| compound | space group | case | theory | result |
|---|---|---|---|---|
| rhombohedral YOF | R-3m | Ir on Y's site | HSE06 | distance from the Ir atom to its nearest neighbour, O (charge +3) 1.74 Å; displacement of the Ir atom from the lattice site (charge +3) 0.26 Å; distance from the Ir atom to its nearest neighbour, O (charge +2) 1.84 Å; displacement of the Ir atom from the lattice site (charge +2) 0.27 Å; distance from the Ir atom to its nearest neighbour, O (charge 0) 1.87 Å; displacement of the Ir atom from the lattice site (charge 0) 1.05 Å |
| tetragonal PbTiO3 | P4mm | Ir on Ti's site | r2SCAN | distance from the Ir atom to its nearest neighbour, O (charge -1) 2.02 Å; displacement of the Ir atom from the lattice site (charge -1) 0.37 Å; distance from the Ir atom to its nearest neighbour, O (charge -3) 2.00 Å; displacement of the Ir atom from the lattice site (charge -3) 0.27 Å |